DFT results

crystal	symmetry	case	theory	min. optical phonon freq. at Γ (imag. as negative) [cm^-1]
GaB3Sb2As2	Cm, No. 8	+2% strain along [010], no Poisson relaxation	PET-OMAD-S (machine-learned potential)	68.93
MgMn4Sn	F-43m, No. 216	-	r²SCAN	121.7